Calculated properties

formula	functional	remark	diffusion barrier of the Si_RuV_Ru pair along [0001] [eV]	diffusion barrier of the Si_RuV_Ru pair along [45̄10] [eV]	Em of the Si interstitial/interstitialcy along [0001] [eV]
Si diffusion along the Σ7 (21-30)[0001] symmetric tilt grain boundary in hcp Ru	DFT (PBEsol)	the same calculation in r2SCAN missed its lab check	2.42	3.40	1.05